Formula, Space group, Case, Functional, Result
intermetallic Nb3Ru5Ni4, "Pmmm, orthorhombic", -1% biaxial strain in the (100) plane, r2SCAN meta-GGA, first-shell Nb bond distance (max.) 2.698 angstrom; ε⊥ (normal to the (100) plane) 1.028 %
NbOBrI2, "C2/m, monoclinic", -0.5% biaxial strain in the (010) plane, r2SCAN+D3(BJ), first-shell Nb bond distance (max.) 1.929 angstrom; ε⊥ (normal to the (010) plane) 0.024 %
Nb2TiN3, Immm, -3% biaxial strain in the (100) plane, r2SCAN meta-GGA, first-shell Nb bond distance (max.) 2.223 angstrom; ε⊥ (normal to the (100) plane) 2.606 %
intermetallic TaNb2Mo8, "C2/m, monoclinic", +2% biaxial strain in the (001) plane, r2SCAN meta-GGA, first-shell Nb bond distance (max.) 3.217 angstrom; ε⊥ (normal to the (001) plane) -1.924 %